{"formula": "SnHfMg2N4", "sg": "No. 10", "xc": "r2SCAN", "ratio of bulk to shear moduli (K/G)": 1.42, "longitudinal wave velocity [km/s]": 6.95, "transverse acoustic velocity [km/s]": 4.19, "Debye-averaged speed of sound [km/s]": 4.63, "θD [K]": 616, "minimum lattice contribution to the thermal conductivity [W m⁻¹ K⁻¹]": 1.7}
{"formula": "CuTmPbSe3", "sg": "No. 62", "xc": "r2SCAN", "6s orbital population per Pb atom (occupied states)": 2.0, "Pb 6s-band center vs. VBM (occupied states) [eV]": -7.84, "6p orbital population per Pb atom (occupied states)": 1.5, "5d orbital population per Tm atom (occupied states)": 1.9, "3d orbital population per Cu atom (occupied states)": 9.7, "Cu 3d-band center vs. VBM (occupied states) [eV]": -1.95}
{"formula": "Al3Ga4AgSr2", "sg": "No. 115", "xc": "r2SCAN", "V/N [Å³ per atom]": 21}
{"formula": "Pa2CuLiS5", "sg": "No. 36", "xc": "HSE06", "calculated smallest direct gap [eV]": 0.65}
{"formula": "PoCl", "sg": "No. 12", "xc": "r2SCAN+rVV10", "calculated lowest direct energy gap with spin–orbit effects [eV]": 0.57}
{"formula": "Cs2BiWO4(PO4)", "sg": "Ibca", "xc": "r2SCAN", "5p orbital population per Cs atom (occupied states)": 5.9, "Cs 5p-band center vs. VBM (occupied states) [eV]": -6.25, "6s orbital population per Bi atom (occupied states)": 1.9, "Bi 6s-band center vs. VBM (occupied states) [eV]": -7.58, "6p orbital population per Bi atom (occupied states)": 1.2, "Bi 6p-band center vs. VBM (occupied states) [eV]": -3.99}
{"formula": "TiAgRbF6", "sg": "No. 149", "xc": "r2SCAN", "minimum titanium–fluorine bond distance d_min [angstrom]": 1.88, "minimum silver–fluorine bond distance d_min [angstrom]": 2.45, "minimum rubidium–fluorine bond distance d_min [angstrom]": 2.83}
{"formula": "Pt3La2", "sg": "No. 71", "xc": "r2SCAN", "mean net atomic charge of La from Bader analysis [e]": 1.59, "mean net atomic charge of Pt from Bader analysis [e]": -1.06}
{"formula": "Ca2B5O9Cl·H2O", "sg": "No. 9", "xc": "r2SCAN", "ΔHf [eV atom⁻¹]": -2.6}
{"formula": "Ir2ZrSc", "sg": "No. 123", "xc": "r2SCAN", "D(EF) with spin-orbit interaction [per eV per atom]": 0.52, "cohesive energy including spin-orbit coupling [eV atom⁻¹]": 6.58}
{"formula": "Li2CuO2", "sg": "C2/m", "xc": "r2SCAN", "stiffness coefficient c46 [GPa]": 7.1}
{"formula": "Sn2Cu2Sr", "sg": "No. 139", "xc": "r2SCAN", "Sr 4d projected DOS at the Fermi level (states/eV per Sr atom)": 0.31, "Cu 3d projected DOS at the Fermi level (states/eV per Cu atom)": 0.10, "Sn 5s projected DOS at the Fermi level (states/eV per Sn atom)": 0.042, "Sn 5p projected DOS at the Fermi level (states/eV per Sn atom)": 0.41}
{"formula": "Co2SbBr8", "sg": "No. 12", "xc": "r2SCAN+U+rVV10", "hole effective mass at 7° from [10−1] [m0]": 3.1, "hole effective mass along [010] [m0]": 5.2, "hole effective mass at 32° from [101] [m0]": 11}
{"formula": "CrBaLiF6", "sg": "No. 14", "xc": "r2SCAN+U", "me*[010] [m0]": 24, "electron effective mass at 2° from the normal to the ab plane [m0]": 25}
{"formula": "Bi3Sc4Sb", "sg": "No. 13", "xc": "r2SCAN+rVV10", "V/N [Å³ per atom]": 26}
{"formula": "La12CuIn3", "sg": "P4/mmm", "xc": "r2SCAN", "worst-axis resistivity scaling figure of merit ρ0 × λ [×10⁻¹⁶ Ω m²]": 26.7, "degree of transport spin polarisation [%]": -1}
{"formula": "Al3EuSrO7", "sg": "No. 35", "xc": "r2SCAN", "net spin moment [μB/atom]": 0.5}
{"formula": "In11Ca3", "sg": "No. 71", "xc": "r2SCAN", "mean net atomic charge of Ca from Bader analysis [e]": 1.38, "mean net atomic charge of In from Bader analysis [e]": -0.38}
{"formula": "ZrBaN2", "sg": "No. 129", "xc": "r2SCAN", "shear modulus μ [GPa]": 42.6, "Young's modulus [GPa]": 113, "Poisson's ratio": 0.33, "mass density [g/cm3]": 5.83, "bulk modulus (K) [GPa]": 106, "universal anisotropy factor AU": 1.5}
{"formula": "HgAg2SI2", "sg": "No. 36", "xc": "r2SCAN+rVV10", "DOS effective mass md* of the conduction band [m0]": 0.27, "CB effective density of states at 300 K [cm⁻³]": 3.6e+18, "ΔE to next CB [eV]": 1.00, "effective mass of holes [m0]": 1.7, "density of states effective mass of holes [m0]": 2.1, "effective DOS Nv (T = 300 K) [cm⁻³]": 7.7e+19}
{"formula": "GaAu3Ba2Ge4", "sg": "No. 115", "xc": "r2SCAN", "interband contribution to ε2 at 3 eV": 13, "interband contribution to ε2 at 5 eV": 6.5}
{"formula": "RbCeC2O6", "sg": "No. 15", "xc": "HSE06", "calculated smallest direct gap [eV]": 4.41}
{"formula": "Ra2CeO4", "sg": "Pbam", "xc": "r2SCAN", "minimum cerium–oxygen bond distance d_min [angstrom]": 2.19, "minimum radium–oxygen bond distance d_min [angstrom]": 2.76}
{"formula": "RuCr3", "sg": "No. 123", "xc": "r2SCAN", "bare plasma frequency ωpl [eV]": 3.63, "rms electron group velocity at EF [×10⁵ m/s]": 2.67, "electrical resistivity times electron MFP [×10⁻¹⁶ Ω m²]": 11.9, "lowest Drude plasma frequency [eV]": 3.15, "largest principal value of ωp [eV]": 3.85, "product of resistivity and electron mean free path along the most favourable axis [×10⁻¹⁶ Ω m²]": 10.4}
{"formula": "TaW2Cr", "sg": "F-43m", "xc": "r2SCAN", "remark": "metallic, and in good metals electrons carry most of the heat", "ratio of bulk to shear moduli (K/G)": 2.44, "longitudinal wave velocity [km/s]": 5.10, "transverse acoustic velocity [km/s]": 2.62, "Debye-averaged speed of sound [km/s]": 2.94, "θD [K]": 352, "minimum lattice contribution to the thermal conductivity [W m⁻¹ K⁻¹]": 0.93}
{"formula": "CeTiAsO2", "sg": "Cmcm", "xc": "r2SCAN", "site-projected magnetic moment of Ce [μB]": 0.75}
{"formula": "AuNiLa2N", "sg": "No. 123", "xc": "r2SCAN", "minimum nickel–nitrogen bond distance d_min [angstrom]": 1.85, "minimum lanthanum–nitrogen bond distance d_min [angstrom]": 2.62, "minimum lanthanum–gold bond distance d_min [angstrom]": 3.21}
{"formula": "Sc4CNS2", "sg": "No. 164", "xc": "r2SCAN", "3d orbital population per Sc atom (occupied states)": 1.6, "centroid of the occupied Sc 3d PDOS (EF = 0) [eV]": -3.28, "2p orbital population per C atom (occupied states)": 3.5, "centroid of the occupied C 2p PDOS (EF = 0) [eV]": -2.25, "2p orbital population per N atom (occupied states)": 4.3, "centroid of the occupied N 2p PDOS (EF = 0) [eV]": -4.13}
{"formula": "Ir2RhHf", "sg": "No. 123", "xc": "r2SCAN", "V/N [Å³ per atom]": 15}
{"formula": "NpAuN", "sg": "No. 129", "xc": "r2SCAN", "minimum neptunium–nitrogen bond distance d_min [angstrom]": 2.24, "shortest Au–Au bond length [angstrom]": 3.01}
{"formula": "AmFeCaO4", "sg": "No. 36", "xc": "r2SCAN+U", "magnitude of the Fe spin magnetic moment with spin-orbit coupling [μB]": 3.87, "magnitude of the Am spin magnetic moment with spin-orbit coupling [μB]": 5.16, "spin contribution to the total magnetic moment with SOC [μB per formula unit]": 5.84}
{"formula": "Cs3OsF7", "sg": "P4/mbm", "xc": "r2SCAN", "minimum osmium–fluorine bond distance d_min [angstrom]": 1.94, "minimum cesium–fluorine bond distance d_min [angstrom]": 2.95}